First-principles data

- Fe2Sn [Pnma]: DFT-r2SCAN principal EFG component V_zz at the Sn site 8.97 ×10²¹ V/m², Sn-site field-gradient asymmetry parameter 0.37
- monoclinic sodium neptunium chloride (NaNpCl₆) [C2/m]: r2SCAN+rVV10 E_hull 23 meV/atom, energy of cohesion 3.67 eV per atom, ρ_calc 3.48 g/cm3, formation energy with SOC -1.940 eV per atom
- triclinic barium mercury technetium fluoride (BaHg₂TcF₈) [P-1]: DFT-r2SCAN E_hull 87 meV/atom, energy of cohesion 3.87 eV per atom, ρ_calc 5.68 g/cm3, formation energy with SOC -2.509 eV per atom
- MgRh6Bi4 [P-6m2]: DFT-r2SCAN number of 4d electrons per rhodium atom in filled states 8.5, normalized first moment of the occupied Rh 4d projected density of states about E_F -2.24 eV, number of 6s electrons per bismuth atom in filled states 1.7, normalized first moment of the occupied Bi 6s projected density of states about E_F -11.87 eV, number of 6p electrons per bismuth atom in filled states 3.2, normalized first moment of the occupied Bi 6p projected density of states about E_F -4.12 eV
- monoclinic La₂CoCu intermetallic [P2₁/m]: DFT-r2SCAN shortest Co–Cu distance 2.66 Å, shortest La–Co distance 2.83 Å
- Ru5Pt7 [Cm]: DFT-r2SCAN average atomic basin volume of ruthenium from Bader analysis 13.0 Å³, average atomic basin volume of platinum from Bader analysis 15.6 Å³
- trigonal Ag₃In₂ intermetallic [P-3m1]: DFT-r2SCAN shortest Ag–In distance 2.80 Å, minimum Ag–Ag interatomic distance 2.82 Å
- rhombohedral BSeTa [R-3m]: r2SCAN+rVV10 B NQCC (absolute value) 0.456 MHz, highest NQR transition frequency for B 0.228 MHz, principal EFG component V_zz at the Se site -4.39 ×10²¹ V/m², Se-site field-gradient asymmetry parameter 0.00